formula; symmetry; system; lab value; functional; remark; result
Ge5Se6; C2/m; -; -; r2SCAN+rVV10; -; "elongation of the equilibrium morphology 1.01; flatness of the Wulff polyhedron 1.05; proportion of the equilibrium particle surface occupied by the dominant facet type 15 %; weighted surface energy of the Wulff shape 0.32 J m⁻²; ΔEf (5 nm particle) -0.114 eV/atom; sphericity of the Wulff shape 0.95"
MgO; Fm-3m; -; band gap 7.6 eV; DD-RSH-CAM; -; calculated VBM–CBM gap 8.6 eV
HfCoRu2Al2; P-3m1; -; -; r2SCAN meta-GGA; -; formation energy -0.7 eV/atom
Ac5Mg2AlSi2N10; P21/m; -; -; r2SCAN+rVV10; -; volume 15 Å³ per atom
K2Pd3S4; Fmmm; -; -; r2SCAN meta-GGA; -; net spin moment 0.0 μ_B/atom
HgSn(BO3)2; R-3; -; -; DD-r2SCANH with spin-orbit coupling; -; calculated VBM–CBM gap 4.8 eV
magnesium hafnate; R-3; chlorine in an interstitial position (Cl_i); -; the study of a defect (r2SCAN, against HSE06's band edges, with one trapped carrier's self-interaction removed); -; "energy of formation of the defect with the Fermi energy at the gap centre, in the growth limit that favours it 4.80 eV; mid-gap formation enthalpy ΔHf of the Cl interstitial (Δμ_Cl = 0 relative to the element) 3.60 eV"
CuPt-ordered GaSb0.5As0.5; -; -; -; r2SCAN+rVV10; -; formation energy -0.3 eV/atom
Ga3Si4S3; P3m1; -; -; r2SCAN+rVV10; -; calculated VBM–CBM gap 0.8 eV
Sr29Sm2O32; I4/mmm; -; -; r2SCAN meta-GGA; -; volume 17 Å³ per atom
(NH4)3NaSn4F12(010) slab; P1; -; -; r2SCAN meta-GGA; -; E_surf 0.2 J m⁻²
CsLa2Ni4As4O2; I4/mmm; -; -; r2SCAN meta-GGA; -; B0 62 GPa
CaPt3; Pm-3m; -; -; r2SCAN meta-GGA; -; volume 17 Å³ per atom
NiCuAl3; P-3m1; -; -; r2SCAN meta-GGA; -; "density 4.80 g/cm^3; decomposition energy ΔEd (compound minus competing phases) 55 meV atom⁻¹; atomisation energy per atom 4.27 eV/atom; electronic DOS g(EF) 0.28 per eV per atom"
Ac2Pd6Si(110) slab; Pmmn; -; -; DFT-LDA; -; E_surf 1.2 J m⁻²
Ag2CdSiTe2Se2(101) slab; C2; -; -; r2SCAN+rVV10; -; E_surf 0.4 J m⁻²
cupric chromate(201) slab; P21; -; -; r2SCAN+U+rVV10; perhaps lowered by a distortion; E_surf 0.6 J m⁻²
Sr4Ti3GeO12(100) slab; P4/m; -; -; r2SCAN meta-GGA; -; E_surf 1.3 J m⁻²
Ti2Ta2AlC3 MAX phase; -; -; -; r2SCAN meta-GGA; -; "density 8.84 g/cm^3; decomposition energy ΔEd (compound minus competing phases) 3 meV atom⁻¹; atomisation energy per atom 7.29 eV/atom; electronic DOS g(EF) 0.27 per eV per atom"
RhPtGe2; P21/m; -; -; r2SCAN meta-GGA; -; B0 171 GPa
BaTeSe3; Pnma; -; -; r2SCAN+rVV10; -; net spin moment 0.0 μ_B/atom
Li2CaHf2N4; R-3m; -; -; r2SCAN meta-GGA; -; "density 7.65 g/cm^3; atomisation energy per atom 5.71 eV/atom"
SrIr2BeB; P4/mmm; -; -; DFT (PBEsol); -; B0 91 GPa
W12Te2Se11S11(10-10) slab; P31m; -; -; r2SCAN+D4; -; E_surf 1.8 J m⁻²